Q: What does DFT (r2SCAN) give for ZnZr2F11 (C2/c)?
A: The absolute difference between majority- and minority-spin VBM energies is 0.01 eV and the E_CBM(opposite spin) − E_CBM is 5.22 eV.

Task: estimate the DFT (r2SCAN) result for CeDyS3 (No. 62).
Answer: absolute difference between majority- and minority-spin VBM energies 1.06 eV and E_CBM(opposite spin) − E_CBM 0.08 eV

Q: What does r2SCAN+U give for Np2O2Cl4F (C2/m)?
A: The absolute difference between majority- and minority-spin VBM energies is 0.25 eV and the E_CBM(opposite spin) − E_CBM is 0.90 eV.

Q: What does r2SCAN+U give for La3U2O10 (No. 1)?
A: The absolute difference between majority- and minority-spin VBM energies is 1.22 eV and the E_CBM(opposite spin) − E_CBM is 0.10 eV.